DFT-r2SCAN predicts that carbon incorporated on the silicon sublattice complexed with nitrogen incorporated on the oxygen sublattice in α-quartz SiO2 (charge 0, C1 symmetry, local vibrational mode: the highest of 4, in a phonon gap) has a proportion of the vibrational mode's kinetic energy localised on the carbon of the defect of 0.52, a KE(O)/KE(mode) for O at 1.40 Å from defect C (higher ratio of 2 such atoms) of 0.17, a fraction of the mode's kinetic energy on an O atom 1.40 Å from the defect's C (smaller fraction of 2 such atoms) of 0.07 and a polar angle θ of the displacement relative to c (defect C) of 55 degrees.
DFT-r2SCAN gives titanium incorporated on the hafnium sublattice complexed with the oxygen self-interstitial in monoclinic HfO2 (charge 0, at a 3-fold site of O, C1 symmetry, local vibrational mode: the only one, mainly a stretch of O-O) a fraction of the mode's kinetic energy on one O atom 1.48 Å from the defect O atom of 0.49 and a proportion of the vibrational mode's kinetic energy localised on the oxygen of the defect of 0.49.
DFT-r2SCAN predicts that carbon on a lattice site complexed with chromium in an interstitial position in diamond cubic Si (No. 227) (charge 0, Cs symmetry, local vibrational mode: the highest of 2 found about its light atoms) (remark: further local modes may be missing) has a proportion of the vibrational mode's kinetic energy localised on the carbon of the defect of 0.86, a fraction of the mode's kinetic energy on a Si atom 1.92 Å from the defect's C atom of 0.09 and an angle of the mode eigenvector to a ⟨111⟩ axis at the defect's carbon atom of 8 degrees.
DFT-r2SCAN predicts that Si on C's site in 4H-SiC (P63mc) (4H polytype, charge 0, C3v symmetry, local vibrational mode: the 2nd highest of 2, 2-fold degenerate, in a phonon gap) has a proportion of the vibrational mode's kinetic energy localised on the silicon of the defect of 0.44, a fraction of the mode's kinetic energy on one Si atom 2.15 Å from the defect Si atom of 0.15, a proportion of the vibrational mode's kinetic energy localised on the silicon neighbour with the greater share among the 2 at 2.14 Å from the defect's silicon of 0.14 and a fraction of the mode's kinetic energy on a Si atom 2.14 Å from the defect Si (smaller fraction of 2 such atoms) of 0.11.
DFT-r2SCAN gives titanium incorporated on the silicon sublattice complexed with hydrogen in an interstitial position in β-Si3N4 (charge -1, Cs symmetry, local vibrational mode: the 5th highest of 8, mostly of atoms other than the defect's H) (remark: may lie within the host's longitudinal optical band) a KE(N)/KE(mode) for N at 2.06 Å from defect H (higher ratio of 2 such atoms) of 0.29, a fraction of the mode's kinetic energy on an N atom 2.06 Å from the defect's H (smaller fraction of 2 such atoms) of 0.29, a kinetic energy fraction of the mode localized on the larger contributor of the 2 Si neighbors at 1.78 Å from the defect H of 0.04, a proportion of the vibrational mode's kinetic energy localised on the hydrogen of the defect of 0.03 and a lesser of the fractional contributions to the mode kinetic energy from the 2 Si neighbours 1.78 Å away from the H of the defect of 0.03.
DFT-r2SCAN predicts that In on Ga's site next to interstitial H in wurtzite GaN (P63mc) (charge -1, Cs symmetry, local vibrational mode: the highest of 3, mainly a stretch of In-H) has a proportion of the vibrational mode's kinetic energy localised on the hydrogen of the defect of 0.97 and a polar angle θ of the displacement relative to c (defect H) of 82 degrees.